Calculated properties

## Hf (P6/mmm)
r2SCAN meta-GGA results
PDOS(EF) of hafnium 5d orbitals per eV per atom of Hf: 0.54

## BaNi2InSn (P4/nmm)
r2SCAN meta-GGA results
PDOS(EF) of barium 5d orbitals per eV per atom of Ba: 0.64
PDOS(EF) of nickel 3d orbitals per eV per atom of Ni: 0.69
PDOS(EF) of indium 5s orbitals per eV per atom of In: 0.048
PDOS(EF) of indium 5p orbitals per eV per atom of In: 0.83
PDOS(EF) of tin 5s orbitals per eV per atom of Sn: 0.049
PDOS(EF) of tin 5p orbitals per eV per atom of Sn: 0.67

## Ba-La-Ni compound BaLaNi10 (Pmmm)
r2SCAN meta-GGA results
PDOS(EF) of barium 5d orbitals per eV per atom of Ba: 0.18
PDOS(EF) of lanthanum 5d orbitals per eV per atom of La: 0.21
PDOS(EF) of lanthanum 4f orbitals per eV per atom of La: 0.043
PDOS(EF) of nickel 3d orbitals per eV per atom of Ni: 0.69

## La6PtAs2 (lanthanum platinum arsenide) (P-62m)
r2SCAN+rVV10 results
PDOS(EF) of lanthanum 5d orbitals per eV per atom of La: 0.86
PDOS(EF) of lanthanum 4f orbitals per eV per atom of La: 0.10
PDOS(EF) of platinum 5d orbitals per eV per atom of Pt: 0.12
PDOS(EF) of arsenic 4s orbitals per eV per atom of As: 0.015
PDOS(EF) of arsenic 4p orbitals per eV per atom of As: 0.15

## Mg-Rh-Pd compound Mg4RhPd2 (Cmmm)
r2SCAN meta-GGA results
PDOS(EF) of rhodium 4d orbitals per eV per atom of Rh: 0.49
PDOS(EF) of palladium 4d orbitals per eV per atom of Pd: 0.13

## ScCu2 (I4/mmm)
r2SCAN meta-GGA results
PDOS(EF) of scandium 3d orbitals per eV per atom of Sc: 0.53
PDOS(EF) of copper 3d orbitals per eV per atom of Cu: 0.042

## CsNiPaSe3 (cesium nickel protactinium selenide) (P2_1/m)
r2SCAN+rVV10 results
PDOS(EF) of nickel 3d orbitals per eV per atom of Ni: 0.24
PDOS(EF) of protactinium 6d orbitals per eV per atom of Pa: 0.21
PDOS(EF) of protactinium 5f orbitals per eV per atom of Pa: 1.28
PDOS(EF) of selenium 4p orbitals per eV per atom of Se: 0.052

## Sr-Au-Bi compound Sr2AuBi2 (C2/m)
r2SCAN+rVV10 results
PDOS(EF) of strontium 4d orbitals per eV per atom of Sr: 0.080
PDOS(EF) of gold 5d orbitals per eV per atom of Au: 0.036
PDOS(EF) of bismuth 6s orbitals per eV per atom of Bi: 0.015
PDOS(EF) of bismuth 6p orbitals per eV per atom of Bi: 0.18

## Nb6O13 (C2/m)
r2SCAN meta-GGA results
PDOS(EF) of niobium 4d orbitals per eV per atom of Nb: 0.93
PDOS(EF) of oxygen 2p orbitals per eV per atom of O: 0.068

## MnPdRh2S8 (manganese palladium rhodium sulfide) (P2/m)
r2SCAN meta-GGA results
PDOS(EF) of manganese 3d orbitals per eV per atom of Mn: 0.32
PDOS(EF) of palladium 4d orbitals per eV per atom of Pd: 1.03
PDOS(EF) of rhodium 4d orbitals per eV per atom of Rh: 0.76
PDOS(EF) of sulfur 3p orbitals per eV per atom of S: 0.30

## RhCuZn6 (Pmm2)
r2SCAN meta-GGA results
PDOS(EF) of rhodium 4d orbitals per eV per atom of Rh: 0.49
PDOS(EF) of copper 3d orbitals per eV per atom of Cu: 0.069
PDOS(EF) of zinc 3d orbitals per eV per atom of Zn: 0.007

## Zr2Al3 (P4/m)
r2SCAN meta-GGA results
PDOS(EF) of zirconium 4d orbitals per eV per atom of Zr: 0.85
PDOS(EF) of aluminum 3p orbitals per eV per atom of Al: 0.19

## Sr-Ca-Ag compound SrCa3Ag8 (R3m)
r2SCAN meta-GGA results
PDOS(EF) of strontium 4d orbitals per eV per atom of Sr: 1.01
PDOS(EF) of calcium 3d orbitals per eV per atom of Ca: 0.63
PDOS(EF) of silver 4d orbitals per eV per atom of Ag: 0.067

## Pd12Ag5Au (C2/m)
r2SCAN meta-GGA results
PDOS(EF) of palladium 4d orbitals per eV per atom of Pd: 1.25
PDOS(EF) of silver 4d orbitals per eV per atom of Ag: 0.13
PDOS(EF) of gold 5d orbitals per eV per atom of Au: 0.39

## Ti2CSe (P63/mmc)
r2SCAN meta-GGA results
PDOS(EF) of titanium 3d orbitals per eV per atom of Ti: 0.51
PDOS(EF) of carbon 2p orbitals per eV per atom of C: 0.025
PDOS(EF) of selenium 4p orbitals per eV per atom of Se: 0.036

## Ca-Pd-Au compound Ca8Pd2Au3 (Cmmm)
r2SCAN meta-GGA results
PDOS(EF) of calcium 3d orbitals per eV per atom of Ca: 0.49
PDOS(EF) of palladium 4d orbitals per eV per atom of Pd: 0.054
PDOS(EF) of gold 5d orbitals per eV per atom of Au: 0.030

## PtIn3 (Cmcm)
r2SCAN meta-GGA results
PDOS(EF) of platinum 5d orbitals per eV per atom of Pt: 0.13
PDOS(EF) of indium 5s orbitals per eV per atom of In: 0.064
PDOS(EF) of indium 5p orbitals per eV per atom of In: 0.19

## CrZn7 (Fm-3m)
r2SCAN meta-GGA results
PDOS(EF) of chromium 3d orbitals per eV per atom of Cr: 0.64
PDOS(EF) of zinc 3d orbitals per eV per atom of Zn: 0.007

## CuGaCr4Te8 (copper gallium chromium telluride) (F-43m)
r2SCAN+rVV10 results
PDOS(EF) of copper 3d orbitals per eV per atom of Cu: 0.053
PDOS(EF) of gallium 4s orbitals per eV per atom of Ga: 0.044
PDOS(EF) of gallium 4p orbitals per eV per atom of Ga: 0.021
PDOS(EF) of chromium 3d orbitals per eV per atom of Cr: 0.037
PDOS(EF) of tellurium 5s orbitals per eV per atom of Te: 0.002
PDOS(EF) of tellurium 5p orbitals per eV per atom of Te: 0.10

## Y3MgCu2AgIn2 (Amm2)
r2SCAN meta-GGA results
PDOS(EF) of yttrium 4d orbitals per eV per atom of Y: 1.08
PDOS(EF) of copper 3d orbitals per eV per atom of Cu: 0.094
PDOS(EF) of silver 4d orbitals per eV per atom of Ag: 0.046
PDOS(EF) of indium 5s orbitals per eV per atom of In: 0.034
PDOS(EF) of indium 5p orbitals per eV per atom of In: 0.56

## La2Fe5Si4 (Fmmm)
r2SCAN meta-GGA results
PDOS(EF) of lanthanum 5d orbitals per eV per atom of La: 0.41
PDOS(EF) of lanthanum 4f orbitals per eV per atom of La: 0.030
PDOS(EF) of iron 3d orbitals per eV per atom of Fe: 0.31
PDOS(EF) of silicon 3p orbitals per eV per atom of Si: 0.12

## Cr2IrC (R3m)
r2SCAN meta-GGA results
PDOS(EF) of chromium 3d orbitals per eV per atom of Cr: 1.01
PDOS(EF) of iridium 5d orbitals per eV per atom of Ir: 0.54
PDOS(EF) of carbon 2p orbitals per eV per atom of C: 0.11

## Y-Pt-Au compound Y2Pt2Au (P4/mbm)
r2SCAN meta-GGA results
PDOS(EF) of yttrium 4d orbitals per eV per atom of Y: 0.74
PDOS(EF) of platinum 5d orbitals per eV per atom of Pt: 0.14
PDOS(EF) of gold 5d orbitals per eV per atom of Au: 0.061

## Ba-La-Zn compound Ba3LaZn4 (P4/mmm)
r2SCAN meta-GGA results
PDOS(EF) of barium 5d orbitals per eV per atom of Ba: 0.80
PDOS(EF) of lanthanum 5d orbitals per eV per atom of La: 0.84
PDOS(EF) of lanthanum 4f orbitals per eV per atom of La: 0.13
PDOS(EF) of zinc 3d orbitals per eV per atom of Zn: 0.006

## Ta-W compound Ta12W (R-3m)
r2SCAN meta-GGA results
PDOS(EF) of tantalum 5d orbitals per eV per atom of Ta: 0.49
PDOS(EF) of tungsten 5d orbitals per eV per atom of W: 0.33

## Sc-Co-Ni-In compound ScCoNiIn (F-43m)
r2SCAN meta-GGA results
PDOS(EF) of scandium 3d orbitals per eV per atom of Sc: 0.45
PDOS(EF) of cobalt 3d orbitals per eV per atom of Co: 0.24
PDOS(EF) of nickel 3d orbitals per eV per atom of Ni: 0.34
PDOS(EF) of indium 5s orbitals per eV per atom of In: 0.023
PDOS(EF) of indium 5p orbitals per eV per atom of In: 0.26

## Tm2Co3Ga9 (Cmcm)
r2SCAN meta-GGA results
PDOS(EF) of thulium 5d orbitals per eV per atom of Tm: 0.45
PDOS(EF) of cobalt 3d orbitals per eV per atom of Co: 0.70
PDOS(EF) of gallium 4s orbitals per eV per atom of Ga: 0.023
PDOS(EF) of gallium 4p orbitals per eV per atom of Ga: 0.16

## Mg4Ir2SnGe (P-6m2)
r2SCAN meta-GGA results
PDOS(EF) of iridium 5d orbitals per eV per atom of Ir: 0.40
PDOS(EF) of tin 5s orbitals per eV per atom of Sn: 0.032
PDOS(EF) of tin 5p orbitals per eV per atom of Sn: 0.43
PDOS(EF) of germanium 4s orbitals per eV per atom of Ge: 0.037
PDOS(EF) of germanium 4p orbitals per eV per atom of Ge: 0.43

## Sr2ZnSnN (P21/m)
r2SCAN+rVV10 results
PDOS(EF) of strontium 4d orbitals per eV per atom of Sr: 0.25
PDOS(EF) of zinc 3d orbitals per eV per atom of Zn: 0.024
PDOS(EF) of tin 5s orbitals per eV per atom of Sn: 0.014
PDOS(EF) of tin 5p orbitals per eV per atom of Sn: 1.27
PDOS(EF) of nitrogen 2p orbitals per eV per atom of N: 0.16

## YPaS3 (Pnma)
r2SCAN meta-GGA results
PDOS(EF) of yttrium 4d orbitals per eV per atom of Y: 0.30
PDOS(EF) of protactinium 6d orbitals per eV per atom of Pa: 0.20
PDOS(EF) of protactinium 5f orbitals per eV per atom of Pa: 0.98
PDOS(EF) of sulfur 3p orbitals per eV per atom of S: 0.030

## La2GaAl2Si (lanthanum gallium aluminum silicide) (P-6m2)
r2SCAN meta-GGA results
PDOS(EF) of lanthanum 5d orbitals per eV per atom of La: 0.76
PDOS(EF) of lanthanum 4f orbitals per eV per atom of La: 0.061
PDOS(EF) of gallium 4s orbitals per eV per atom of Ga: 0.002
PDOS(EF) of gallium 4p orbitals per eV per atom of Ga: 0.15
PDOS(EF) of aluminum 3p orbitals per eV per atom of Al: 0.17
PDOS(EF) of silicon 3p orbitals per eV per atom of Si: 0.18

## CaMnNiGe2 (I-4m2)
r2SCAN meta-GGA results
PDOS(EF) of calcium 3d orbitals per eV per atom of Ca: 0.19
PDOS(EF) of manganese 3d orbitals per eV per atom of Mn: 0.44
PDOS(EF) of nickel 3d orbitals per eV per atom of Ni: 0.59
PDOS(EF) of germanium 4s orbitals per eV per atom of Ge: 0.026
PDOS(EF) of germanium 4p orbitals per eV per atom of Ge: 0.28